Computed values

Within DFT (r2SCAN), ZnPt₂ScLa (space group I4̄m2) is found to have a quadrupole coupling size (Sc) of 6.43 MHz, a highest NQR line (Sc) of 1.38 MHz, a field gradient Vzz (Zn) of -1.19 ×10²¹ V/m², a field gradient's asymmetry (Zn) of 0.00, a quadrupole coupling size (Zn) of 3.51 MHz and a highest NQR line (Zn) of 1.05 MHz. Within DFT (r2SCAN), TbWB4 (space group Pbam) is found to have a shear modulus of 208 GPa, a Young's modulus of 479 GPa, a Poisson ratio of 0.15, a density of 10 g/cm³, a hydrostatic bulk modulus of 230 GPa and a universal anisotropy index of 0.04.